Relaxed structures from a DFT study of these cases:
- an O vacancy with added 2 F near the interface of HfO2 on Ge(001)
- an O vacancy near the interface of HfO2 on Ge(001)

They can include metastable forms and reference structures, such as a clean host or a free molecule. Learned potentials proposed many of the starting structures, and made any amorphous part.

A periodic cell (F2Ge88H4Hf37O85, charge -2), relaxed in r2SCAN:
216
Lattice="11.3521 0 0 0 11.3521 0 -0.0988 -0.4446 27.7928" pbc="T T T"
Ge 11.081 8.859 0.391
Ge 0.427 2.495 0.489
Ge 8.2 5.545 0.513
Ge 5.891 7.979 0.487
Ge 8.749 0.047 0.646
Ge 2.724 0.065 0.596
Ge 5.162 3.268 0.656
Ge 3.349 5.042 0.678
Ge 9.863 7.069 1.642
Ge 7.104 9.832 1.7
Ge 4.252 1.405 1.933
Ge 1.322 9.93 1.937
Ge 10.117 1.442 2.038
Ge 1.516 4.122 1.969
Ge 6.979 4.132 2.043
Ge 4.249 6.93 1.959
Ge 11.325 5.648 3.148
Ge 8.518 8.451 3.221
Ge 5.702 11.251 3.206
Ge 2.796 8.446 3.257
Ge 8.537 2.782 3.357
Ge 2.835 2.706 3.457
Ge 5.678 5.626 3.471
Ge 0.029 11.292 3.484
Ge 7.114 1.288 4.699
Ge 9.95 4.268 4.71
Ge 1.386 7.006 4.668
Ge 4.258 9.873 4.678
Ge 4.249 4.168 4.824
Ge 7.127 7.087 4.755
Ge 9.894 9.83 4.752
Ge 1.444 1.345 4.881
Ge -0.007 8.413 6.13
Ge 5.669 8.472 6.143
Ge 2.885 -0.088 6.203
Ge 8.497 -0.089 6.166
Ge 5.715 2.728 6.153
Ge -0.001 2.82 6.174
Ge 2.795 5.615 6.152
Ge 8.538 5.667 6.163
Ge 7.119 4.197 7.546
Ge 4.304 1.346 7.615
Ge 9.929 1.362 7.556
Ge 1.415 4.218 7.621
Ge 4.223 7.047 7.553
Ge 9.953 7.04 7.621
Ge 1.411 9.84 7.551
Ge 7.087 9.862 7.594
Ge 5.646 5.6 8.943
Ge -0.008 -0.086 8.965
Ge 5.688 -0.097 9.027
Ge 2.875 2.797 9.008
Ge 8.562 2.813 8.973
Ge 2.799 8.449 8.993
Ge 8.546 8.492 9.023
Ge -0.008 5.613 9.051
Ge 1.418 1.341 10.349
Ge 7.174 1.344 10.33
Ge 7.077 7.033 10.324
Ge 1.377 7.074 10.449
Ge 4.207 9.857 10.422
Ge 4.266 4.231 10.467
Ge 9.956 4.183 10.489
Ge 9.973 9.896 10.509
Ge 5.778 2.717 11.732
Ge 2.794 -0.032 11.822
Ge 8.472 5.671 11.786
Ge 5.656 8.414 11.755
Ge 8.597 0.071 11.869
Ge 0.102 2.729 11.858
Ge 2.794 5.703 11.864
Ge 0.004 8.452 11.987
Ge 7.055 9.953 13.037
Ge 4.22 1.455 13.148
Ge 7.169 4.138 13.171
Ge 1.423 4.225 13.302
Ge 4.365 6.99 13.301
Ge 9.826 7.022 13.346
Ge 10.044 1.417 13.409
Ge 1.481 9.921 13.377
F 9.922 9.877 14.237
Ge 5.503 -0.151 14.415
Ge 5.255 4.998 14.375
Ge 3.394 3.318 14.516
Ge 10.825 5.12 14.489
Ge 8.116 8.391 14.506
Ge 9.075 3.347 14.571
Ge 3.226 8.723 14.62
O 6.677 7.32 14.671
Ge 11.204 11.107 14.855
O 4.388 10.023 15.234
H 6.326 0.485 15.558
F 1.325 1.234 15.73
H 11.24 5.381 15.925
O 5.805 5.133 16.071
O 3.464 2.81 16.193
O 2.613 8.422 16.221
O 8.029 8.82 16.247
O 8.68 3.01 16.279
O 3.016 5.577 16.409
O 10.782 10.84 16.516
O 8.43 5.907 16.643
Hf 6.567 7.087 16.698
O 0.026 7.908 17.017
O 4.963 8.031 17.221
O 4.303 0.517 17.323
Hf 7.465 4.159 17.45
Hf 1.832 6.888 17.432
O 8.073 0.468 17.49
Hf 2.378 1.308 17.548
O 5.759 2.977 17.532
O 2.074 10.61 17.55
Hf 4.012 9.775 17.55
Hf 3.995 4.36 17.651
Hf 6.189 1.057 17.948
O 0.251 5.631 17.916
Hf 0.24 9.699 18.074
Hf 8.166 9.776 18.132
O 2.197 3.285 18.177
Hf 9.806 6.705 18.155
O 6.09 10.253 18.209
O 5.799 5.55 18.398
Hf 9.732 1.509 18.484
O 7.591 7.676 18.463
O 0.498 1.176 18.58
O 9.847 8.59 18.831
O 8.328 5.228 18.933
O 2.778 5.657 18.933
O 1.859 8.287 18.921
O 9.824 10.878 18.91
O 8.043 2.687 18.962
O 10.465 3.442 18.96
Hf 0.892 4.27 19.3
O 3.934 9.862 19.575
O 2.892 1.112 19.747
O 5.757 0.953 19.858
O 4.24 3.75 19.892
Hf 6.772 6.438 19.869
O 7.73 10.128 20.137
O 0.582 10.192 20.087
O 10.226 6.121 20.16
Hf 9.055 3.995 20.433
O 5.939 8.144 20.498
Hf 1.045 0.863 20.594
O 10.065 1.374 20.612
Hf 5.733 10.222 20.553
O 1.253 2.877 20.848
Hf 2.41 9.087 20.757
Hf 4.409 2.051 20.878
Hf 3.394 5.423 20.88
O 1.229 5.442 21.041
Hf 9.55 10.406 20.97
O 7.831 5.42 21.287
O 3.332 7.345 21.358
O 5.358 5.773 21.48
O 10.441 3.905 21.908
Hf 10.963 6.738 21.92
O 9.535 8.569 21.91
O 8.053 3.005 22.041
O 4.171 9.539 22.044
O 2.006 10.835 21.998
O 5.42 0.315 22.215
O 0.889 8.306 22.151
O 8.336 0.151 22.343
O 10.862 -0.147 22.408
Hf 5.17 7.748 22.389
O 3.215 1.745 22.485
O 5.331 3.152 22.504
Hf 1.001 3.887 22.639
O 3.029 4.406 22.576
Hf 9.68 1.834 22.713
Hf 6.778 4.493 22.728
O 6.749 9.205 22.725
Hf 3.641 -0.13 23.287
O 9.515 6.427 23.338
O 0.346 2.051 23.413
O 6.769 6.681 23.375
Hf 0.589 9.873 23.448
O 0.603 5.712 23.544
Hf 8.38 8.2 23.639
Hf 6.803 -0.185 23.721
Hf 3.866 3.2 23.986
O 4.603 7.481 24.326
O 2.426 9.879 24.317
O 9.559 3.41 24.423
O 10.322 9.054 24.45
O 9.25 0.985 24.597
O 4.997 10.416 24.618
O 6.68 1.625 24.734
O 1.868 3.691 24.689
O 7.38 4.521 24.708
O 3.115 1.395 24.929
O 4.863 4.715 24.853
O 7.962 9.885 24.887
O 0.28 -0.137 25.148
Hf 9.382 5.382 25.05
Hf 1.141 1.72 25.244
Hf 6.076 6.293 25.285
Hf 1.442 5.729 25.445
O 8.128 6.987 25.467
Hf 3.686 8.877 25.543
Hf 8.224 2.467 25.596
Hf 9.703 10.646 25.575
O 2.186 7.524 25.674
O 10.993 5.751 26.175
O 5.242 7.815 26.644
O 11.205 2.487 26.66
O 8.622 4.12 26.941
O 2.573 4.976 26.94
H 0.304 8.078 26.863
O 8.494 0.608 26.978
H 5.54 2.436 27.036
O 3.4 9.945 27.24
O 1.585 0.891 27.589
O 6.703 6.063 27.613
O 9.856 9.795 27.574

A periodic cell (F2Ge88H4Hf37O85, charge -1, net moment 1 μB), relaxed in r2SCAN:
216
Lattice="11.3521 0 0 0 11.3521 0 -0.0988 -0.4446 27.7928" pbc="T T T"
Ge 11.077 8.855 0.395
Ge 0.417 2.495 0.486
Ge 8.196 5.545 0.517
Ge 5.889 7.976 0.491
Ge 2.717 0.07 0.594
Ge 8.744 0.045 0.651
Ge 5.16 3.267 0.659
Ge 3.349 5.039 0.677
Ge 9.856 7.068 1.645
Ge 7.099 9.83 1.701
Ge 4.246 1.405 1.932
Ge 1.318 9.931 1.934
Ge 10.112 1.442 2.039
Ge 1.508 4.124 1.962
Ge 6.976 4.132 2.044
Ge 4.243 6.93 1.957
Ge 11.318 5.647 3.144
Ge 8.512 8.45 3.221
Ge 5.694 11.249 3.202
Ge 2.79 8.447 3.252
Ge 8.532 2.781 3.355
Ge 2.825 2.705 3.45
Ge 5.676 5.629 3.467
Ge 0.024 11.291 3.482
Ge 7.108 1.286 4.692
Ge 9.944 4.266 4.706
Ge 1.381 7.006 4.661
Ge 9.889 9.828 4.747
Ge 4.251 9.872 4.675
Ge 4.246 4.167 4.809
Ge 7.12 7.089 4.758
Ge 1.437 1.343 4.879
Ge 5.705 2.726 6.138
Ge 2.8 5.616 6.132
Ge -0.014 8.411 6.122
Ge 5.665 8.48 6.143
Ge 2.877 -0.093 6.199
Ge 8.493 -0.09 6.157
Ge -0.009 2.819 6.17
Ge 8.53 5.662 6.159
Ge 7.108 4.188 7.535
Ge 4.219 7.047 7.541
Ge 1.402 9.832 7.546
Ge 4.298 1.344 7.602
Ge 9.921 1.356 7.551
Ge 1.423 4.22 7.595
Ge 9.944 7.04 7.611
Ge 7.081 9.875 7.595
Ge 5.642 5.599 8.926
Ge -0.016 -0.093 8.96
Ge 5.687 -0.076 9.029
Ge 2.863 2.788 8.988
Ge 8.544 2.801 8.963
Ge 0.009 5.62 9.016
Ge 2.8 8.447 8.984
Ge 8.536 8.494 9.014
Ge 1.418 1.33 10.34
Ge 7.068 7.03 10.312
Ge 7.159 1.361 10.362
Ge 4.256 4.226 10.436
Ge 9.985 4.17 10.425
Ge 1.372 7.078 10.44
Ge 4.202 9.869 10.405
Ge 9.958 9.895 10.503
Ge 8.539 5.674 11.706
Ge 5.614 8.396 11.736
Ge 2.79 -0.03 11.824
Ge 0.062 2.685 11.833
Ge 5.738 2.748 11.751
Ge 2.73 5.617 11.828
Ge 8.563 0.039 11.882
Ge 0.008 8.464 11.976
Ge 7.021 9.902 13.048
Ge 7.276 4.117 13.079
Ge 4.222 1.454 13.17
Ge 4.193 6.992 13.213
Ge 1.355 4.185 13.289
Ge 9.858 7.001 13.316
Ge 10.021 1.378 13.415
Ge 1.447 9.945 13.386
Ge 5.896 5.647 14.28
F 9.863 9.85 14.322
Ge 5.507 -0.159 14.425
Ge 3.297 3.281 14.525
Ge 10.816 5.117 14.501
Ge 8.247 8.44 14.511
Ge 9.101 3.33 14.563
Ge 3.183 8.748 14.618
O 6.78 7.221 14.682
Ge 11.225 -0.205 14.916
O 4.37 10.025 15.227
H 6.335 0.459 15.571
F 1.27 1.196 15.723
H 11.26 5.378 15.927
O 5.899 5.176 15.998
O 3.432 2.785 16.187
O 8.646 3.014 16.25
O 2.621 8.413 16.224
O 7.981 8.797 16.243
O 3.025 5.562 16.394
O 10.761 10.833 16.557
O 8.483 5.92 16.669
Hf 6.596 7.111 16.808
O 0.047 7.891 17.009
O 4.975 8.055 17.188
O 4.307 0.534 17.342
Hf 7.47 4.165 17.444
Hf 1.842 6.879 17.428
O 8.091 0.465 17.503
O 5.751 3.002 17.503
Hf 4.022 9.796 17.549
O 2.077 10.606 17.534
Hf 2.373 1.291 17.599
Hf 3.975 4.347 17.639
O 0.265 5.614 17.905
Hf 6.207 1.079 17.962
Hf 0.249 9.676 18.09
O 2.192 3.286 18.178
Hf 9.832 6.679 18.162
Hf 8.178 9.791 18.155
O 6.096 10.269 18.193
O 5.814 5.588 18.36
Hf 9.735 1.498 18.517
O 7.587 7.689 18.515
O 0.492 1.174 18.6
O 9.849 8.585 18.782
O 8.021 2.678 18.946
O 2.789 5.651 18.925
O 1.864 8.272 18.919
O 10.45 3.445 18.958
O 8.312 5.222 18.953
O 9.823 10.872 18.971
Hf 0.881 4.262 19.309
O 3.936 9.857 19.57
O 2.88 1.107 19.746
O 5.751 0.953 19.863
O 4.252 3.747 19.883
Hf 6.766 6.421 19.906
O 7.711 10.127 20.141
O 0.63 10.189 20.074
O 10.235 6.115 20.16
Hf 9.049 3.987 20.446
O 5.936 8.137 20.51
Hf 1.03 0.852 20.63
O 10.047 1.407 20.632
Hf 5.719 10.22 20.566
O 1.248 2.871 20.848
Hf 2.412 9.081 20.76
Hf 4.406 2.054 20.886
Hf 3.392 5.419 20.876
O 1.233 5.439 21.035
Hf 9.509 10.417 21.021
O 7.839 5.417 21.314
O 3.332 7.336 21.364
O 5.36 5.764 21.48
O 10.441 3.926 21.915
Hf 10.966 6.729 21.929
O 9.521 8.57 21.913
O 4.17 9.536 22.044
O 2.008 10.829 22.007
O 8.048 3.004 22.052
O 0.882 8.304 22.146
O 5.415 0.311 22.222
O 10.881 -0.139 22.391
O 8.331 0.156 22.363
Hf 5.164 7.745 22.403
O 3.204 1.74 22.482
O 5.331 3.14 22.505
Hf 1.005 3.886 22.641
O 3.033 4.393 22.566
Hf 9.675 1.851 22.737
O 6.745 9.204 22.735
Hf 6.771 4.487 22.75
Hf 3.636 -0.131 23.297
O 0.345 2.054 23.413
O 9.524 6.431 23.354
O 6.765 6.68 23.382
O 0.621 5.715 23.54
Hf 0.592 9.869 23.452
Hf 6.785 -0.194 23.746
Hf 8.375 8.195 23.653
Hf 3.863 3.194 23.986
O 4.594 7.475 24.333
O 2.427 9.867 24.317
O 9.55 3.406 24.424
O 10.32 9.057 24.447
O 9.263 0.983 24.609
O 4.995 10.415 24.626
O 6.687 1.621 24.747
O 1.87 3.686 24.686
O 7.378 4.524 24.723
O 4.869 4.712 24.829
O 3.114 1.387 24.926
O 7.962 9.884 24.898
O 0.284 -0.142 25.144
Hf 9.376 5.379 25.063
Hf 1.139 1.717 25.248
Hf 6.073 6.291 25.294
Hf 1.445 5.726 25.448
O 8.125 6.988 25.474
Hf 8.231 2.454 25.616
Hf 3.677 8.868 25.556
Hf 9.706 10.641 25.583
O 2.178 7.523 25.692
O 10.996 5.741 26.175
O 5.239 7.814 26.648
O 11.193 2.481 26.654
O 8.627 4.119 26.947
O 2.59 4.965 26.929
H 0.291 8.07 26.864
O 8.492 0.608 26.983
H 5.537 2.437 27.038
O 3.394 9.948 27.241
O 1.579 0.896 27.584
O 6.699 6.06 27.613
O 9.854 9.795 27.58

A periodic cell (F2Ge88H4Hf37O85), relaxed in r2SCAN:
216
Lattice="11.3521 0 0 0 11.3521 0 -0.0988 -0.4446 27.7928" pbc="T T T"
Ge 0.333 2.444 0.463
Ge 8.155 5.51 0.533
Ge 5.871 7.938 0.516
Ge 11.096 8.752 0.453
Ge 2.643 0.076 0.603
Ge 5.109 3.213 0.637
Ge 3.297 4.972 0.624
Ge 8.793 11.27 0.688
Ge 9.817 7.013 1.68
Ge 7.078 9.777 1.715
Ge 4.197 1.374 1.934
Ge 1.447 4.085 1.921
Ge 4.186 6.874 1.916
Ge 6.923 4.075 2.026
Ge 1.299 9.896 1.957
Ge 10.084 1.387 2.064
Ge 11.279 5.591 3.149
Ge 2.771 8.4 3.247
Ge 8.475 8.402 3.243
Ge 5.656 11.212 3.19
Ge 8.483 2.732 3.348
Ge 2.76 2.67 3.435
Ge 5.62 5.581 3.442
Ge -0.002 11.244 3.503
Ge 1.347 6.963 4.645
Ge 7.062 1.243 4.687
Ge 9.903 4.21 4.7
Ge 4.23 9.824 4.666
Ge 4.191 4.125 4.788
Ge 7.069 7.033 4.75
Ge 9.85 9.79 4.753
Ge 1.402 1.301 4.888
Ge 5.652 2.686 6.12
Ge 2.755 5.572 6.12
Ge 8.49 5.611 6.145
Ge 5.634 8.436 6.144
Ge 11.309 8.369 6.104
Ge 11.293 2.765 6.172
Ge 2.854 11.21 6.188
Ge 8.444 11.22 6.155
Ge 7.064 4.138 7.514
Ge 4.18 6.998 7.524
Ge 1.383 9.775 7.532
Ge 4.263 1.298 7.591
Ge 9.87 1.302 7.554
Ge 1.381 4.171 7.578
Ge 9.913 7.004 7.578
Ge 7.046 9.832 7.602
Ge 5.607 5.562 8.905
Ge 11.318 11.204 8.929
Ge 5.643 -0.113 9.032
Ge 2.823 2.74 8.97
Ge 8.473 2.747 8.954
Ge 11.314 5.574 8.981
Ge 2.765 8.377 8.983
Ge 8.524 8.451 8.998
Ge 1.34 1.323 10.316
Ge 7.033 7.001 10.28
Ge 7.101 1.313 10.387
Ge 9.92 4.146 10.369
Ge 4.213 4.193 10.409
Ge 1.34 6.989 10.435
Ge 4.156 9.809 10.396
Ge 9.939 9.864 10.479
Ge 8.459 5.601 11.672
Ge 5.628 8.379 11.723
Ge 2.724 -0.067 11.776
Ge 11.268 2.638 11.777
Ge 5.674 2.748 11.756
Ge 8.642 0.083 11.861
Ge 2.722 5.554 11.853
Ge -0.035 8.368 11.944
Ge 7.114 9.892 12.976
Ge 4.193 1.341 13.111
Ge 7.293 4.006 13.107
Ge 1.274 4.093 13.218
Ge 4.266 6.905 13.195
Ge 9.807 6.889 13.275
Ge 1.533 9.763 13.341
Ge 10.293 1.104 13.468
Ge 5.654 -0.121 14.346
Ge 5.945 5.578 14.317
Ge 9.153 3.089 14.492
Ge 10.754 4.999 14.467
Ge 8.209 8.351 14.48
F 9.92 9.628 14.537
Ge 2.841 2.737 14.574
Ge 3.412 8.739 14.573
O 6.737 7.202 14.72
O 4.571 10.048 15.201
Ge 0.168 9.856 15.407
H 6.412 0.621 15.467
F 1.94 1.585 15.744
O 3.978 3.387 15.668
H 11.222 5.35 15.866
O 5.91 5.236 16.076
O 8.589 3.009 16.189
O 2.931 8.551 16.236
O 7.99 8.768 16.228
O 3.085 5.826 16.304
O 0.412 8.397 16.42
O 8.486 5.916 16.686
O 10.878 10.892 16.667
Hf 6.639 7.148 16.854
Hf 1.939 7.07 17.323
O 4.382 0.708 17.438
Hf 7.504 4.146 17.416
Hf 4.099 4.513 17.4
O 5.074 8.082 17.413
O 5.809 3.032 17.539
Hf 4.213 9.892 17.473
O 2.186 10.666 17.521
O 8.303 0.5 17.607
O 0.276 5.938 17.835
O 6.246 10.395 17.835
O 2.314 3.336 17.91
Hf 6.351 1.142 18.033
Hf 2.484 1.264 17.957
Hf 8.3 9.835 18.088
Hf 9.705 6.619 18.227
Hf 0.369 9.894 18.287
O 5.813 5.64 18.399
O 10.052 8.584 18.378
O 7.712 7.705 18.579
O 0.525 1.172 18.729
Hf 9.816 1.531 18.655
O 10.512 3.578 18.847
O 2.826 5.686 18.809
O 1.807 8.344 18.92
O 8.068 2.678 18.964
O 8.278 5.204 18.978
Hf 0.999 4.358 19.099
O 9.913 10.848 19.269
O 4.074 9.896 19.55
O 5.796 0.921 19.918
O 2.924 1.135 19.935
O 4.28 3.744 19.948
Hf 6.768 6.457 19.942
O 7.637 10.149 20.034
O 0.986 10.409 20.099
O 10.178 6.171 20.158
Hf 9.133 4.057 20.464
O 5.976 8.177 20.571
O 10.057 1.729 20.734
O 1.266 3.01 20.691
Hf 2.506 9.157 20.744
Hf 5.723 10.262 20.725
Hf 3.417 5.445 20.787
Hf 0.995 0.969 20.924
O 1.274 5.497 20.895
Hf 4.488 2.093 20.978
Hf 9.267 10.388 21.204
O 7.868 5.474 21.329
O 3.375 7.369 21.307
O 5.369 5.785 21.5
Hf 10.968 6.696 21.931
O 9.423 8.535 21.903
O 10.478 4.274 21.962
O 0.864 8.335 22.027
O 8.077 3.103 22.062
O 4.168 9.582 22.085
O 2.012 10.898 22.163
O 10.865 -0.217 22.257
O 5.384 0.376 22.349
O 8.254 0.276 22.438
Hf 5.132 7.758 22.416
O 3.162 1.817 22.497
Hf 1.037 3.977 22.518
O 3.062 4.487 22.541
O 5.348 3.15 22.63
O 6.753 9.313 22.732
Hf 9.581 1.913 22.794
Hf 6.772 4.556 22.753
O 0.366 2.028 23.135
Hf 3.607 -0.067 23.414
O 9.563 6.461 23.423
O 6.756 6.77 23.38
Hf 0.634 9.822 23.401
O 0.773 5.831 23.47
Hf 8.353 8.176 23.701
Hf 6.728 -0.193 23.9
Hf 3.791 3.288 24
O 4.581 7.503 24.345
O 2.465 9.753 24.294
O 9.544 3.384 24.436
O 10.354 9.017 24.407
O 9.519 0.935 24.642
O 1.737 3.675 24.578
O 7.335 4.662 24.681
O 4.987 10.481 24.729
O 2.996 1.41 24.929
O 6.94 1.582 24.906
O 4.791 4.77 24.884
O 8.02 9.903 24.916
O 0.381 -0.204 25.074
Hf 1.006 1.726 25.128
Hf 9.303 5.382 25.094
Hf 6.05 6.316 25.315
Hf 1.43 5.707 25.425
O 8.115 7.041 25.503
Hf 3.633 8.822 25.633
Hf 9.814 10.546 25.608
Hf 8.512 2.293 25.812
O 2.191 7.466 25.829
O 10.983 5.689 26.124
O 11.01 2.34 26.608
O 5.242 7.828 26.671
O 2.528 4.767 26.844
O 8.616 4.107 26.94
H 0.318 7.944 26.935
O 8.61 0.498 27.011
H 5.477 2.372 27.019
O 3.327 9.97 27.239
O 1.496 0.875 27.557
O 6.679 6.033 27.594
O 9.899 9.693 27.589

A periodic cell (F2Ge88H4Hf37O85), relaxed in r2SCAN:
216
Lattice="11.3521 0 0 0 11.3521 0 -0.0988 -0.4446 27.7928" pbc="T T T"
Ge 11.077 8.848 0.399
Ge 0.409 2.49 0.487
Ge 8.194 5.543 0.518
Ge 5.887 7.974 0.493
Ge 2.712 0.071 0.593
Ge 8.745 0.035 0.656
Ge 5.16 3.26 0.659
Ge 3.348 5.033 0.674
Ge 9.857 7.061 1.647
Ge 7.099 9.823 1.705
Ge 4.245 1.399 1.931
Ge 1.32 9.927 1.935
Ge 10.111 1.434 2.042
Ge 1.507 4.117 1.959
Ge 6.976 4.126 2.042
Ge 4.243 6.922 1.956
Ge 11.32 5.639 3.144
Ge 2.792 8.44 3.249
Ge 8.513 8.441 3.225
Ge 5.693 11.242 3.202
Ge 2.823 2.697 3.449
Ge 8.532 2.775 3.353
Ge 5.677 5.623 3.465
Ge 0.027 11.284 3.482
Ge 7.109 1.28 4.689
Ge 9.946 4.256 4.705
Ge 1.386 6.996 4.657
Ge 9.895 9.82 4.746
Ge 4.253 9.862 4.673
Ge 4.25 4.157 4.802
Ge 7.123 7.078 4.759
Ge 1.438 1.334 4.883
Ge 5.708 2.72 6.135
Ge 2.805 5.602 6.126
Ge -0.007 8.399 6.119
Ge 5.665 8.467 6.143
Ge 8.496 -0.097 6.15
Ge -0.01 2.811 6.173
Ge 8.533 5.649 6.16
Ge 2.882 11.248 6.198
Ge 7.111 4.177 7.539
Ge 4.227 7.023 7.539
Ge 1.415 9.812 7.546
Ge 4.302 1.338 7.596
Ge 9.915 1.348 7.552
Ge 1.431 4.21 7.591
Ge 9.954 7.026 7.605
Ge 7.089 9.865 7.583
Ge -0.009 -0.105 8.941
Ge 5.649 5.583 8.94
Ge 5.698 -0.081 9.012
Ge 2.87 2.781 8.985
Ge 8.539 2.793 8.975
Ge 0.02 5.606 9.013
Ge 2.809 8.412 8.983
Ge 8.537 8.475 8.998
Ge 1.417 1.318 10.32
Ge 7.085 7.019 10.317
Ge 7.133 1.365 10.374
Ge 4.256 4.211 10.449
Ge 9.991 4.166 10.422
Ge 4.235 9.837 10.368
Ge 1.39 7.038 10.456
Ge 9.961 9.879 10.472
Ge 2.786 -0.098 11.749
Ge 8.56 5.674 11.722
Ge 5.654 8.405 11.737
Ge 8.571 0.026 11.845
Ge 0.049 2.663 11.817
Ge 5.722 2.746 11.791
Ge 2.766 5.606 11.871
Ge 0.005 8.447 11.951
Ge 4.212 1.312 13.113
Ge 7.297 4.121 13.087
Ge 7.081 9.904 13.065
Ge 4.253 7.011 13.215
Ge 1.325 4.16 13.27
Ge 9.913 6.989 13.349
Ge 1.477 9.891 13.338
Ge 10 1.345 13.399
F 4.355 4.099 14.138
Ge 5.888 5.616 14.288
Ge 5.525 -0.204 14.434
Ge 3.023 2.899 14.532
Ge 10.824 5.077 14.54
Ge 8.21 8.355 14.545
Ge 9.093 3.306 14.579
Ge 3.199 8.718 14.624
O 6.79 7.233 14.694
Ge 0.075 -0.084 14.872
O 4.366 10.011 15.235
H 6.304 0.48 15.572
F 1.222 1.22 15.565
O 5.925 5.216 16.016
H 11.287 5.32 15.964
O 3.333 2.707 16.218
O 2.587 8.414 16.216
O 8.635 3.016 16.268
O 7.995 8.816 16.253
O 10.758 10.657 16.333
O 3.002 5.563 16.398
O 8.486 5.936 16.675
Hf 6.576 7.118 16.833
O 0.015 7.873 17.02
O 4.953 8.065 17.176
O 4.306 0.522 17.373
Hf 7.446 4.182 17.445
Hf 1.829 6.872 17.432
O 8.073 0.481 17.498
O 5.719 3.012 17.479
O 2.043 10.64 17.485
Hf 3.942 4.356 17.634
Hf 3.995 9.797 17.557
Hf 2.398 1.3 17.741
O 0.251 5.61 17.912
Hf 6.196 1.097 17.974
Hf 0.232 9.668 18.053
O 2.168 3.318 18.209
Hf 9.819 6.683 18.176
Hf 8.158 9.8 18.155
O 6.089 10.271 18.201
O 5.79 5.601 18.37
Hf 9.696 1.524 18.539
O 7.573 7.698 18.525
O 0.457 1.178 18.568
O 9.842 8.586 18.818
O 2.786 5.675 18.93
O 1.859 8.314 18.888
O 9.835 10.869 18.885
O 7.978 2.691 18.956
O 10.417 3.452 18.973
O 8.286 5.235 18.959
Hf 0.844 4.277 19.337
O 3.922 9.877 19.572
O 2.857 1.111 19.758
O 5.733 0.961 19.87
O 4.241 3.748 19.891
Hf 6.746 6.428 19.92
O 0.599 10.197 20.056
O 7.718 10.158 20.138
O 10.232 6.086 20.17
Hf 9.026 4.012 20.464
O 5.926 8.15 20.51
O 10.037 1.37 20.618
Hf 5.716 10.227 20.57
Hf 0.966 0.84 20.666
Hf 2.401 9.09 20.758
Hf 4.417 2.071 20.918
O 1.22 2.856 20.851
Hf 3.384 5.424 20.88
O 1.228 5.44 21.047
Hf 9.533 10.389 20.984
O 7.824 5.434 21.33
O 3.322 7.347 21.354
O 5.347 5.773 21.49
O 10.43 3.915 21.914
Hf 10.959 6.73 21.939
O 9.518 8.562 21.902
O 4.162 9.545 22.039
O 2.004 10.835 21.995
O 8.035 3.008 22.052
O 0.875 8.31 22.137
O 5.416 0.319 22.226
O 10.896 -0.138 22.36
O 8.35 0.136 22.366
Hf 5.152 7.756 22.41
O 3.2 1.742 22.49
O 5.326 3.142 22.514
Hf 0.994 3.88 22.649
O 3.021 4.384 22.563
Hf 9.653 1.844 22.747
O 6.738 9.21 22.727
Hf 6.759 4.496 22.768
Hf 3.636 -0.129 23.302
O 0.333 2.045 23.411
O 9.517 6.429 23.355
O 6.756 6.692 23.385
O 0.611 5.712 23.543
Hf 0.59 9.869 23.453
Hf 8.368 8.194 23.65
Hf 6.791 -0.195 23.743
Hf 3.849 3.197 23.998
O 4.584 7.477 24.334
O 2.426 9.861 24.306
O 9.536 3.399 24.423
O 10.316 9.055 24.434
O 9.271 0.974 24.615
O 4.994 10.417 24.623
O 6.701 1.62 24.746
O 1.857 3.682 24.687
O 7.372 4.537 24.729
O 4.869 4.719 24.813
O 3.104 1.386 24.932
O 7.959 9.879 24.898
O 0.281 -0.152 25.139
Hf 9.368 5.377 25.069
Hf 1.128 1.71 25.252
Hf 6.071 6.298 25.3
Hf 1.438 5.726 25.454
O 8.123 6.994 25.473
Hf 8.24 2.44 25.633
Hf 3.669 8.866 25.561
Hf 9.704 10.628 25.588
O 2.168 7.525 25.695
O 10.99 5.737 26.18
O 11.175 2.469 26.654
O 5.233 7.815 26.651
O 8.626 4.119 26.947
O 2.594 4.958 26.923
H 0.294 8.068 26.869
O 8.492 0.599 26.986
H 5.541 2.431 27.038
O 3.385 9.952 27.236
O 1.571 0.893 27.58
O 6.698 6.06 27.612
O 9.853 9.786 27.582
